Within r²SCAN+rVV10, C12H12BiI3N2 (P-1) is found to have a nearest-neighbour bond length d(H–C) of 1.08 Å, a nearest-neighbour bond length d(N–C) of 1.34 Å, a first-neighbor distance r(C–C) of 1.38 Å, a nearest-neighbour bond length d(N–Bi) of 2.54 Å, a nearest-neighbour bond length d(H–I) of 2.91 Å and a nearest-neighbour bond length d(Bi–I) of 2.92 Å. Within r2SCAN, Sc4Ir3Al (P4/mmm) is found to have a nearest-neighbour bond length d(Sc–Ir) of 2.79 Å and a nearest-neighbour bond length d(Sc–Al) of 2.84 Å. BGSe (BaGa4Se7) (Pc) was studied in r²SCAN+rVV10, where its nearest-neighbour bond length d(Ga–Se) equals 2.36 Å and its nearest-neighbour bond length d(Ba–Se) equals 3.41 Å. MgZrMoO6 (P42nm) was studied in r2SCAN, where its nearest-neighbour bond length d(Mo–O) equals 1.90 Å, its nearest-neighbour bond length d(Zr–O) equals 2.07 Å and its nearest-neighbour bond length d(Mg–O) equals 2.08 Å. Within r²SCAN+rVV10, CsNiNpSe3 (P21/m) is found to have a nearest-neighbour bond length d(Ni–Se) of 2.37 Å, a nearest-neighbour bond length d(Np–Se) of 2.84 Å and a nearest-neighbour bond length d(Cs–Se) of 3.60 Å. Within r2SCAN, Hf2Pd5Pt5 (C2/m) is found to have a nearest-neighbour bond length d(Hf–Pd) of 2.77 Å, a nearest-neighbour bond length d(Hf–Pt) of 2.77 Å, a first-neighbor distance r(Pt–Pt) of 2.77 Å, a nearest-neighbour bond length d(Pd–Pt) of 2.78 Å and a first-neighbor distance r(Pd–Pd) of 2.79 Å. Ag2Au6Zn3 (C2/m) was studied in r2SCAN, where its nearest-neighbour bond length d(Au–Zn) equals 2.67 Å and its nearest-neighbour bond length d(Ag–Zn) equals 2.75 Å. Sc4N3F2 (C2/m) was studied in r2SCAN, where its nearest-neighbour bond length d(Sc–N) equals 2.10 Å and its nearest-neighbour bond length d(Sc–F) equals 2.24 Å. In14SnBi (P4/mmm) was studied in r2SCAN, where its first-neighbor distance r(In–In) equals 3.23 Å, its nearest-neighbour bond length d(In–Bi) equals 3.25 Å and its nearest-neighbour bond length d(In–Sn) equals 3.25 Å. Within r2SCAN, Sr4Cu3Si (Pmm2) is found to have a nearest-neighbour bond length d(Cu–Si) of 2.39 Å, a first-neighbor distance r(Cu–Cu) of 2.45 Å, a nearest-neighbour bond length d(Sr–Cu) of 3.06 Å and a nearest-neighbour bond length d(Sr–Si) of 3.15 Å. Within r2SCAN, CaYAuSi3 (Fmmm) is found to have a first-neighbor distance r(Si–Si) of 2.32 Å, a nearest-neighbour bond length d(Au–Si) of 2.39 Å, a nearest-neighbour bond length d(Ca–Si) of 3.14 Å and a nearest-neighbour bond length d(Y–Si) of 3.17 Å. C16H12Cl4CuN2O5 (P-1) was studied in r²SCAN+rVV10, where its nearest-neighbour bond length d(H–O) equals 0.99 Å, its nearest-neighbour bond length d(H–C) equals 1.08 Å, its nearest-neighbour bond length d(C–O) equals 1.23 Å, its nearest-neighbour bond length d(N–C) equals 1.33 Å, its first-neighbor distance r(C–C) equals 1.36 Å and its nearest-neighbour bond length d(C–Cl) equals 1.77 Å. Within r2SCAN, Ag5Au4 (I4/mmm) is found to have a nearest-neighbour bond length d(Ag–Au) of 2.89 Å. SrCr2SnO6 (R3) was studied in r²SCAN+U, where its nearest-neighbour bond length d(Cr–O) equals 1.95 Å, its nearest-neighbour bond length d(Sn–O) equals 2.08 Å and its nearest-neighbour bond length d(Sr–O) equals 2.37 Å. Within r2SCAN, Sr2PtAmO6 (P21/c) is found to have a nearest-neighbour bond length d(Pt–O) of 2.02 Å, a nearest-neighbour bond length d(Am–O) of 2.17 Å and a nearest-neighbour bond length d(Sr–O) of 2.53 Å. Within r2SCAN, Sr5Mg19Si12 (P-62m) is found to have a nearest-neighbour bond length d(Mg–Si) of 2.55 Å and a nearest-neighbour bond length d(Sr–Si) of 3.36 Å. Within r²SCAN+rVV10, ordered CsI0.25Cl0.75 (Cmmm) is found to have a nearest-neighbour bond length d(Cs–Cl) of 3.42 Å and a nearest-neighbour bond length d(Cs–I) of 3.70 Å. Within r2SCAN, Na3Pu3SnS8 (R-3m) is found to have a nearest-neighbour bond length d(Sn–S) of 2.61 Å, a nearest-neighbour bond length d(Pu–S) of 2.79 Å and a nearest-neighbour bond length d(Na–S) of 2.92 Å. Within r²SCAN+rVV10, Ba7Br2Cl12 (P-6) is found to have a nearest-neighbour bond length d(Ba–Cl) of 3.02 Å and a nearest-neighbour bond length d(Ba–Br) of 3.73 Å. Within r²SCAN+U+rVV10, TiVI6 (P-31m) is found to have a nearest-neighbour bond length d(Ti–I) of 2.76 Å and a nearest-neighbour bond length d(V–I) of 2.81 Å. KGeTe3 (P-1) was studied in r²SCAN+rVV10, where its nearest-neighbour bond length d(Ge–Te) equals 2.54 Å and its nearest-neighbour bond length d(K–Te) equals 3.50 Å. Mg8Pt2In (C2/m) was studied in r2SCAN, where its nearest-neighbour bond length d(Mg–Pt) equals 2.64 Å and its nearest-neighbour bond length d(Mg–In) equals 2.94 Å. ErNi4Cd (F-43m) was studied in r2SCAN, where its first-neighbor distance r(Ni–Ni) equals 2.43 Å, its nearest-neighbour bond length d(Er–Ni) equals 2.87 Å and its nearest-neighbour bond length d(Ni–Cd) equals 2.87 Å. Within r2SCAN, MgZr2Fe (P4/mmm) is found to have a nearest-neighbour bond length d(Zr–Fe) of 2.78 Å and a nearest-neighbour bond length d(Mg–Zr) of 3.15 Å.